orthorhombic AsIn4Sb3 (space group #42) by TM (remark: doubtful: it includes the strain energy of another functional's geometry) -> energy per atom referenced to the Pmm2 atomic arrangement -1.779 meV atom⁻¹
CdHgSSe (space group P2221) by DFT (PBEsol) -> energy per atom referenced to the Pmm2 atomic arrangement -0.003 meV atom⁻¹